{"formula": "trigonal Cu1 Sb1 Te2", "sg": "P3m1", "xc": "r2SCAN", "enthalpy of formation [eV atom⁻¹]": -0.07}
{"formula": "KBaYWO6", "sg": "P42/mmc", "xc": "r2SCAN+rVV10", "enthalpy of formation [eV atom⁻¹]": -3.05}
{"formula": "Ca4GeSi3N8", "sg": "P-4", "xc": "MPB, on r2SCAN with the gap of HSE06", "short-wavelength limit of anomalous group-velocity dispersion in a waveguide [nm]": 579}
{"formula": "monoclinic Ge1 O8 Ti3", "sg": "P2", "xc": "HSE06", "V/N [Å^3/atom]": 9.8}
{"formula": "trigonal Cu4 Ga9 Mn2", "sg": "P-3m1", "xc": "r2SCAN", "bandwidth of hyperbolic dispersion [eV]": 0.00, "metric chroma (C*)": 3, "L* colour parameter": 83, "CIELAB a*": -2, "b* component in CIE L*a*b* color space": 2, "lowest plasma energy E_p over electric-field directions [eV]": 3.02}
{"formula": "Zr", "sg": "Fm-3m", "case": "no spin", "xc": "r2SCAN", "enthalpy of formation [eV atom⁻¹]": 0.07}
{"formula": "monoclinic Bi5 O12 Sn2", "sg": "C2/m", "xc": "Meep, on r2SCAN", "wire-grid polarisation extinction ratio for 365 nm light [dB]": 4.5, "wire-grid polarizer transmittance at 365 nm [%]": 88}
{"formula": "orthorhombic SnSe", "sg": "Pnma", "case": "carriers: electrons", "xc": "a model fitted to full electron-phonon transport (PBEsol, on bands fitted to HSE06's, with spin-orbit coupling)", "optimal orientation-averaged n-type S²σ from a model fitted to full e-ph matrix elements [μW/(cm K²)]": 11}
{"formula": "trigonal ordered PbAs0.25P0.75", "sg": "P-3", "case": "temperature: 600, bands: hse06, carriers: holes, doping: 19", "xc": "phonons at Γ and the response to a field (r2SCAN+rVV10)", "relative permittivity ε_r (static, AMSET input)": 18.3, "ħω_po [meV]": 21}
{"formula": "rhombohedral B1 C3 P1 Si3", "sg": "R3m", "case": "temperature: 300, grain: 20", "xc": "Boltzmann equation in r2SCAN+rVV10", "r2SCAN BTE lattice thermal conductivity at 300 K, averaged over x, y and z [W m-1 K-1]": 383.55, "r2SCAN BTE phonon thermal conductivity κ_ph in the direction of poorest heat conduction at 300 K [W m-1 K-1]": 337.55, "lattice thermal conductivity anisotropy ratio κ_max/κ_min at 300 K (BTE, r2SCAN)": 1.20, "mean relative phonon linewidth at 300 K (BTE, r2SCAN) [%]": 0.14, "relative coherence contribution to the lattice thermal conductivity at 300 K (BTE, r2SCAN) [%]": 0.49, "direction-averaged lattice thermal conductivity κ_L for 20 nm grains at 300 K from dispersion-corrected r2SCAN [W m-1 K-1]": 31.04}
{"formula": "rhombohedral Cs1 K1 S3 Sn2", "sg": "R32", "xc": "r2SCAN+rVV10", "D_calc [g cm⁻³]": 3.36, "cohesive energy (E_coh) [eV atom⁻¹]": 3.42}
{"formula": "TbIn3F6", "sg": "R3", "xc": "HSE06", "remark": "4f levels left out", "computed VBM–CBM gap [eV]": 3.08}
{"formula": "bixbyite In2O3", "sg": "Ia-3", "observed": "refractive index = 1.95 (at 1250 nm)", "xc": "r2SCANh, of the electrons alone, at long wavelengths", "birefringence Δn": 0.000, "real part of the refractive index": 2.014}
{"formula": "tetragonal Al1 F4 Rb1", "sg": "P4/mbm", "xc": "r2SCAN", "enthalpy of formation [eV atom⁻¹]": -3.67}
{"formula": "hexagonal Hf1 Si2", "sg": "P6222", "observed": "Hf1 Si2 (Cmcm): linear thermal expansion coefficient = 8.6 10⁻⁶/K (298 K)", "xc": "a learned potential, quasi-harmonic to first order, on a structure that the potential relaxed and DFT didn't", "thermal expansion coefficient along the c axis at 300 K from a machine-learned potential [×10⁻⁶ K⁻¹]": 9.5}
{"formula": "LiZnPSe4", "sg": "I-4", "case": "(101) surface", "xc": "r2SCAN+rVV10", "remark": "perhaps lowered by a distortion", "E_surf [J/m2]": 0.50}